DFT results

GW (G0W0 from r²SCAN) run on Y3O4Br [Cmcm] finished: computed smallest valence-to-conduction band separation at the same k-point = 6.35 eV, Z_VBM = 0.77, quasiparticle weight at the conduction band minimum = 0.85, computed band gap including spin-orbit coupling = 6.35 eV, computed minimum vertical band gap in the presence of SOC = 6.35 eV
r2SCAN meta-GGA run on PdMgSr₆ [#38] finished: μ0M = 0.003 T, spin polarisation P(EF) = 0.0 %